An N atom (in Cl3H5HfN3Ti; bonded to H, Ti and Hf) of the adsorbed product of the step Hf-N-H* + TiCl4 → Hf-N-TiCl3* + HCl (earlier: HfCl4 binds at N-H and loses Cl as HCl, then NH3 replaces the grafted group's Cl with NH2, releasing HCl (three times)) on β-Si3N4(0001) termination carrying 6.0 NH2 + 6.0 NH per nm² (adsorbate coverage of 0.67 per nm²) was studied in r2SCAN ΔSCF on r2SCAN+rVV10 geometries (remark: its lab check passed, but had no case like this; the product may have lower forms), where its N 1s binding energy (referenced to the vacuum level of the adsorbate-free surface, calibrated to one measured line) equals 400.02 eV, its N 1s CLS relative to the substrate component equals -0.40 eV, its N 1s CLS in the initial-state approximation, relative to the substrate peak equals -0.12 eV and its final-state (screening) contribution to the N 1s binding energy shift from the substrate line equals -0.28 eV.
An N atom (bonded to 2 C and Si, and to Hf of the surface; one of 2 alike) of intact adsorbed SiH2(NEt2)2 on hydroxylated m-HfO2(-111) with terminal and bridging OH coverages of 2.3 and 2.3 nm⁻² (adsorbate coverage of 0.57 per nm²) was studied in r2SCAN ΔSCF on r2SCAN+rVV10 geometries (remark: its lab check passed, but had no case like this), where its N 1s binding energy (referenced to the vacuum level of the adsorbate-free surface, calibrated to one measured line) equals 402.83 eV.